DFT results

tetragonal InNi2Si2(001) slab (#139); RPBE; E_ad of H using RPBE: -0.34 eV
orthorhombic La7BaSbAs5S2 (#51); r2SCAN+rVV10; mean atomic volume: 29.9 A^3/atom
orthorhombic Nb13TlO33 (#47); r²SCAN; mean atomic volume: 15.3 A^3/atom
monoclinic FeMg11GdSi11O36 (#6); HSEsol (remark: the magnetic order is undecided); site magnetic moment (max.): 6.83 μ_B; μ_0M_s: 0.05 T; energy change from FM to the most stable non-FM ordering: -8 meV per magnetic atom
Sc3Hf2Si3 (P63/mcm), (11-22) surface; r²SCAN; work function Φ: 3.69 eV
Li2MgSnSe4 (Pc); r2SCAN+rVV10; magnetization M: 0.00 Bohr magnetons per atom
tetragonal Mn3Si (#86); r²SCAN; site magnetic moment (max.): 3.54 μ_B; μ_0M_s: 0.00 T; magnitude of the spin polarisation of the Fermi-level density of states: 0.00 %; energy change from FM to the most stable non-FM ordering: -65.6 meV per magnetic atom; vs measured: Mn3Si (Heusler type, Fm-3m): ordered moment = 2 μB (for Mn, Mn I site, approximate)
orthorhombic RaSiN2 (#64); r2SCAN+D4; G-modulus: 42 GPa; E-modulus: 111 GPa
tetragonal Hf2KN3 (#139); r2SCANh; calculated E_g: 2.52 eV
SiAsH (P3m1); a fit to the RPA's screening (on r2SCAN's bands); range-separation parameter μ: 1.12 Å⁻¹
tetragonal VYO4 (#141); r2SCAN+rVV10; G-modulus: 53 GPa; E-modulus: 142 GPa; vs measured: Young's modulus = 133 GPa
tetragonal HgCsBr2Cl(101) slab (#123); r²SCAN (remark: on (101), O next to Hg, H to Cl); r2SCAN E_act for H2O_ads dissociation: 1.11 eV; r2SCAN activation energy for H2O dissociation from the gas phase: 0.67 eV; r²SCAN co-adsorption energy of adjacent H2O fragments: 0.64 eV; r2SCAN TS energy for H2O dissociation relative to the gas-phase molecule and clean surface: 0.67 eV